Computed values

C7H8S (space group P21), +3.6% biaxial strain in the (010) plane by SCC-DFTB+LJ (tight binding) (remark: doubtful) → average electron effective mass 7.48 m0
SrPdBr6 (space group R-3) by LDA → average electron effective mass 1.50 m0
C₇H₅IO₂ (space group P2₁) by r2SCAN+D3(BJ) → average electron effective mass 4.13 m0
SnPt3S8 (space group C2/m) by LDA → average electron effective mass 0.40 m0
AuCs₄O₂RbS (space group P4/mmm) by r²SCAN → average electron effective mass 0.90 m0
BCl₅GeH₃NSi (space group P2₁/m), at 2 GPa by GLLB-SC → average electron effective mass 2.80 m0
beryllium diphosphide (space group P2₁/c), +0.5% isotropic strain within the (010) plane by r²SCAN (remark: doubtful) → average electron effective mass 0.48 m0
C₅H₁₂S₄ (space group I4̄) by SCAN → average electron effective mass 1.64 m0
CsKGe2As2 (space group P3m1) by LDA (remark: doubtful: the gap is so narrow that the bands may be inverted) → average electron effective mass 0.54 m0
Ca₃CdS₃Se₃Zn₂ (space group Cm) by PBEsol → average electron effective mass 0.21 m0
ordered BeS₀.₅Se₀.₅ (space group I4̄2d) by GLLB-SC (remark: doubtful) → average electron effective mass 0.36 m0
BaCuPTe₄ (space group I4̄) by LAK → average electron effective mass 1.20 m0